WC gives AlNbC2(11-20) surface (R-3m) (film thickness 7.8 Å) (remark: doubtful) a DOS within ~0.2 eV of E_F of 0.355 states/eV per atom.
DFT-PBEsol predicts that neutral antisite titanium on the manganese sublattice (Ti_Mn) in TiMnO4 (P2_1/c) (36-atom supercell, referenced to the pure elements) has a formation energy of -4.06 eV.
DFT (r2SCAN) predicts that substitutional gold on the nickel site (Au_Ni) in NbNi2Al (P4/mmm) (with 25% gold) has a DOS within ~0.4 eV of E_F of 0.706 states/eV per atom.
DFT (r2SCAN) predicts that SrCu2In5 (C2/m) has a volume per atom of 22.9 A^3/atom.
hybrid DFT (HSE06) predicts that substitutional aluminum on the gallium site (Al_Ga) (site 3 of 7) in Mg3Ga13 (Amm2) (1/26 substitution) has a DOS within ~0.4 eV of E_F of 0.325 states/eV per atom.
r2SCAN+D3(BJ) predicts that V substituting for Zr in ZrSiO4 (I41/amd) (1 in 8) has a total spin moment per cell of 1 μ_B and a max. atomic spin moment m_s of 0.964 μ_B.
DFT (r2SCAN) predicts that AgCu3(1 1 0) surface (P4/mmm) (film thickness 5.7 Å) has a vacuum work function of 4.51 eV.
hybrid DFT (HSE06) gives Al substituting for Sn in fluorite-type PtSn2 (Fm-3m) (1 in 16) a substitution energy of -0.74 eV.
HISS+SOC gives the (100) surface of K2HOBr (P21/m) (19.0 Å film) an E_vac − E_VBM of 6.13 eV.
r2SCAN+SOC predicts that Pt7Sn3(1 0 0) surface (C2/m) (film thickness 22.8 Å) has a vacuum work function of 4.52 eV.
DFT-PBEsol predicts that Nb2TiVS6O2 (C2/m) (remark: doubtful: the cell and its end members may not have kept one structure) has a mixing enthalpy with respect to Cmmm Nb2TiVO8 and Cmmm Nb2TiVS8 of 94.85 meV atom⁻¹.
HISS gives a thin film exposing the (010) face of Cs2HOCl (≈9-Å-thick layer with the outermost Cs substituted by K, indices in the ordered crystal's lattice basis) an electron affinity of 1.10 eV.
DFT (r2SCAN) gives a freestanding sheet of NaTaBr6 (C2/m) (1L) an electron affinity of 4.92 eV.
BLYP gives Zr8NbMoGa6 (I-42m) (remark: doubtful: it includes the strain energy of another functional's geometry) a formation enthalpy of -0.39 eV/atom.
DFT (r2SCAN) predicts that substitutional niobium on the titanium site (Nb_Ti) (site 2 of 3) in Ti5Cu3 (P4/mmm) (1/20 substitution) has an a of 2.902 Å, a c-axis lattice parameter of 14.25 Å, a mean dopant–neighbour distance over the 12 closest atoms of 2.826 Å and a change in average atomic volume of 0.381 %.
DFT (r2SCAN) gives a neutral Fe vacancy in CrFe4Rh (F-43m) (24-atom cell) a DOS within ~0.4 eV of E_F of 0.973 states/eV per atom, a spin polarisation in the vicinity of the Fermi level of 17.52 %, a total spin moment per cell of 58.71 μ_B and a max. atomic spin moment m_s of 3.188 μ_B.
hybrid DFT (HSE06) gives α-USi2(1 0 0) surface (film thickness 5.8 Å) a DOS within ~0.2 eV of E_F of 0.546 states/eV per atom.
DFT (LDA) predicts that Ta3WMn2(1 1 0) surface (P4/mmm) (film thickness 8.7 Å) has a vacuum work function of 4.55 eV.
HSE12 predicts that Sc4Pd2CuIn(10-10) surface (R-3m) (film thickness 5.4 Å) (remark: doubtful: it includes the strain energy of another functional's geometry) has a specific surface energy of 1.41 J m⁻².
OFR2 predicts that N substituting for S (site 2 of 3) in MgHf4S8 (C2/m) (1 in 16) has a DOS within ~0.4 eV of E_F of 0.314 states/eV per atom.
PET-OMat-S (machine-learned potential) predicts that a neutral mercury-site vacancy (V_Hg) in HgZn2STe2 (P3m1) (24-atom supercell, referenced to the pure elements) has a formation energy of 0.64 eV.
vdW-DF2 predicts that a neutral zinc-site vacancy (V_Zn) (next to 3 S and 1 Te) in Cd4Zn4S5Te3 (P3m1) (48-atom supercell, referenced to the pure elements) (remark: doubtful: it includes the strain energy of another functional's geometry) has a formation energy of 2.51 eV.
vdW-DF3-opt2 gives substitutional zirconium on the vanadium site (Zr_V) in L10 VRh (1/16 substitution) a DOS within ~0.4 eV of E_F of 1.086 states/eV per atom.
DFT (r2SCAN) gives RuNi3SiGe (Pm) a ρ of 8.788 g/cc, a mean distance to the closest neighbouring atom of 2.309 Å, an a of 5.600 Å, a length of lattice vector b of 3.650 Å, a c-axis lattice parameter of 6.986 Å and a conventional-cell β of 90.07 °.